DFT results

- ordered Hf0.5Ti0.5O2 (space group Pc), (001)-plane biaxial strain: -1.6%: DFT-PBEsol lattice parameter a 4.854 Å, unit-cell parameter b 4.867 Å, c lattice constant 5.386 Å, mass density 7.618 g/cc, ⟨dNN⟩ 1.896 Å, shortest center-to-vertex distance in the Hf coordination polyhedron 2.026 Å [expt.: unstrained Hf0.5Ti0.5O2 (Pbcn): density = 7.21 g/cm³]
- ordered Zr0.5Ti0.5Nb2N3 (space group C2), under 9 GPa: WC average DOS within approximately ±0.4 eV of the Fermi level 0.370 states/eV per atom
- EuHfNaO6W (space group F-43m): PBEsol+U (remark: doubtful) average DOS within approximately ±0.2 eV of the Fermi level 0.201 states/eV per atom, spin polarization near the Fermi level 1.03 %
- BaCl2CuF2 (space group R-3m): PW91+U net spin moment 0.17 μB/atom
- HfO4Si (space group F-43m), (001)-plane biaxial strain: -0.8%: DFT-PBE total energy per atom referenced to zero strain 0.754 meV per atom, mean biaxial stress (tension positive) -0.603 GPa
- O3Y2 (space group R-3c): GW (G0W0@PBE) calculated lowest direct bandgap 6.023 eV [expt.: O3Y2 (cubic, Ia-3): band gap = 5.6 eV]
- KAlSnO4 (space group P31c): PBE0@PBE calculated VBM–CBM gap 5.25 eV
- WC (space group Cmcm): DFT-PBE average DOS within approximately ±0.2 eV of the Fermi level 0.420 states/eV per atom, mean Fermi velocity ⟨vF⟩ 7.200 10⁵ m/s